First-principles data

Q: What does r2SCAN+rVV10 give for FeNi7 (Fm-3m)?
A: The magnetic moment is 1.0 μ_B/atom.

Task: estimate the HSE result for tetragonal Gd1 N1 Sn1 (P4/nmm).
Answer: magnetic moment 2.2 μ_B/atom

Q: What does GGA-PBEsol give for tetragonal Al3 Mn1 Rh2 (P4/mmm) ((001) in-plane biaxial strain of -0.75%)?
A: The magnetic moment is 0.3 μ_B/atom.

Q: What does AM05 give for monoclinic F5 Li2 Mo1 O1 (Cm)?
A: The magnetic moment is 0.1 μ_B/atom.

Task: estimate the MS1 result for hexagonal Co3N (tricobalt nitride) (P6322).
Answer: magnetic moment 0.8 μ_B/atom

Task: estimate the DFT-LDA result for monoclinic Hf1 Pt1 S8 V2 (C2/m).
Answer: magnetic moment 0.1 μ_B/atom

Task: estimate the GGA-PBEsol result for tetragonal Fe1 In1 Zr2 (P4/mmm).
Answer: magnetic moment 0.2 μ_B/atom

Q: What does SCAN give for L12 Pt3Ni (Pm-3m) (remark: doubtful)?
A: The magnetic moment is 0.4 μ_B/atom.

Task: estimate the HSE03 result for tetragonal F2 Fe1 O2 Pb2 (I4/mmm).
Answer: magnetic moment 0.6 μ_B/atom

Task: estimate the r²SCAN result for hexagonal FeTe (iron monotelluride) (P63/mmc) (using the PdTe cell parameters).
Answer: magnetic moment 1.6 μ_B/atom

Q: What does HSE give for tetragonal Mn1 Rb2 S4 Sn1 (I-42m)?
A: The magnetic moment is 0.0 μ_B/atom.

Task: estimate the r2SCAN+D3(BJ)-ATM result for BaRu2Sn (R-3m).
Answer: magnetic moment 0.4 μ_B/atom

Q: What does HISS give for cubic Mn1 Ni4 Pd1 (F-43m)?
A: The magnetic moment is 1.2 μ_B/atom.

Q: What does GGA-PBEsol give for monoclinic Cu3 Fe1 In2 S6 (C2) (remark: not the ground state)?
A: The magnetic moment is 0.3 μ_B/atom.

Q: What does HSE12s give for VAu (P4/nmm) (at 16 GPa)?
A: The magnetic moment is 0.7 μ_B/atom.

Task: estimate the r²SCAN result for orthorhombic Co5 Ti1 (Amm2) (remark: doubtful).
Answer: magnetic moment 1.0 μ_B/atom

Task: estimate the SOGGA11 result for tetragonal Fe6 In1 Si1 (P4/mmm).
Answer: magnetic moment 1.5 μ_B/atom

Task: estimate the r2SCAN+rVV10 result for tetragonal Cr1 Pd1 Pt2 (P4/mmm).
Answer: magnetic moment 0.7 μ_B/atom

When Co2MnSn (Fm-3m) is measured, the saturation moment per atom is 1.27 μB.
Q: What does GGA-PBEsol give for full-Heusler Co2MnSn?
A: The magnetic moment is 1.3 μ_B/atom.

Q: What does GGA-PBEsol give for tetragonal C1 Co1 Lu1 (P42/mmc)?
A: The magnetic moment is 0.1 μ_B/atom.

Task: estimate the v2-sregTM result for rhombohedral Ca1 Ni4 O8 (R-3m) (-1.5% [0001] uniaxial strain).
Answer: magnetic moment 0.1 μ_B/atom

Q: What does GGA-PBEsol give for tetragonal Ag1 Fe1 Ni1 (I4mm)?
A: The magnetic moment is 1.1 μ_B/atom.

Task: estimate the r2SCAN+rVV10 result for triclinic Cu1 F6 Ge1 (P-1) ((001) in-plane biaxial strain of -0.5%).
Answer: magnetic moment 0.1 μ_B/atom

Task: estimate the GGA-PBEsol result for VRuCuAu (Pmmm).
Answer: magnetic moment 0.2 μ_B/atom

Task: estimate the MS0 result for tetragonal Ni1 Pt2 V1 (P4/mmm).
Answer: magnetic moment 0.5 μ_B/atom

Task: estimate the TASK result for cubic Ir1 Sb1 V1 (F-43m) (external pressure of 2.5 GPa).
Answer: magnetic moment 0.3 μ_B/atom

Task: estimate the HSE12s result for L10 MnPd (P4/mmm) (-2.25% [110] uniaxial strain).
Answer: magnetic moment 0.0 μ_B/atom

Q: What does SCAN give for tetragonal Cs2 F5 Mo1 (P4/mmm) (remark: not the ground state)?
A: The magnetic moment is 0.4 μ_B/atom.

Q: What does BEEF-vdW give for rhombohedral Fe2 Mn1 Ni1 (R-3m)?
A: The magnetic moment is 2.3 μ_B/atom.

Task: estimate the r2SCAN-L result for tetragonal Au1 Co4 Ni1 (P4/mmm).
Answer: magnetic moment 1.3 μ_B/atom

Task: estimate the TASK result for trigonal Ca1 Ir2 O6 (P-31m).
Answer: magnetic moment 0.2 μ_B/atom

Q: What does PBEsol+SOC give for rhombohedral Bi2 Cr1 In1 O6 (R3)?
A: The magnetic moment is 0.3 μ_B/atom.